Computed values

Au$_5$Cu$_2$(001) surface (C2/c), 10.8 Å thin film; r²SCAN (remark: doubtful: the cells may differ in a second way, such as a distortion that only some of them made, so their differences needn't come from the stated change); surface energy: 1.02 J/m²
LaCo$_2$(11$\bar{2}$0) surface (P6/mmm), 3.9 Å thin film; HISS (remark: doubtful: it includes the strain energy of another functional's geometry); surface energy: 0.74 J/m²
PtAuAgZn (P4mm), (110) surface, 8.1 Å film; r2SCAN+SOC (remark: doubtful: it includes the strain energy of another functional's geometry); surface energy: 1.35 J/m²
CaAl$_2$O$_4$ (monocalcium aluminate) (P2$_1$/m), (010) slab, 7.5 Å thin film; PET-OMat-S (machine-learned potential); surface energy: 0.89 J/m²